monoclinic HfO$_2$ [P2$_1$/c, monoclinic], substitutional selenium impurity at the oxygen site ($\mathrm{Se_{O}}$), on the O site with 3 Hf neighbours at a mean 2.08 Å, net spin 0 μB at charge +2 and 1 μB at charge +1
functional: HISS
remark: it has rearranged away from the named sites; one charge is never the lowest (negative U); such barriers missed their lab check, and real ones can be far lower
Marcus capture barrier (electron capture at charge +2): 0.17 eV